DFT results

HSE06 on r2SCAN geometries run on amorphous oxide of In and Zn in the atomic ratio 2:1, In atom (bonded to 5 O; to 6 O without the defect; 2.46 Å from the defect) at an O vacancy holding one H (charge -1; as H on metal; the missing O was bonded to 4 In; nearest metals In at 2.0 Å, In at 2.2 Å, In at 2.3 Å, In at 2.6 Å and Zn at 3.5 Å) (remark: such values missed their lab check, which had only other elements; a learned potential made the glass; it may ionize in a larger cell; metals trap two of the electrons, and in HSE06 such forms are almost never as stable as charge +1) finished: quadrupole coupling C_Q of ¹¹⁵In = -122 MHz
transition-state theory on ωB97M-V//r2SCAN+rVV10 run on otherwise clean AlSb(110) surface, reaction CH3* + H* → CH4(g) (recombinative desorption) at two bonded surface atoms (Al-CH3 and Sb-H), periodic surface cell, 1.61 nm² (remark: r2SCAN+rVV10 missed its lab check on barriers) finished: log10 of the rate constant of crossing the barrier in s⁻¹ (400 °C) = 1.5, log10 of the rate constant of crossing the barrier in s⁻¹ (550 °C) = 3.5, log10 of the rate constant of crossing the barrier in s⁻¹ (700 °C) = 5.0